First-principles data

r²SCAN shifted to the HSE06 gap predicts that orthorhombic calcium tantalum nitride (Ca₃TaN₃) (Cmcm, No. 63) has a n_a(589 nm) of 2.66, a refractive index n along [010] at λ = 589 nm of 2.62 and a n (E ∥ c, λ = 589 nm) of 1.13.
r²SCAN shifted to the HSE06 gap predicts that hexagonal calcium vanadium oxide (Ca₅V₃O₁₃) (P6₃/m, No. 176) has a n(E ⊥ c) at 589 nm of 1.92 and a n (E ∥ c, λ = 589 nm) of 1.90.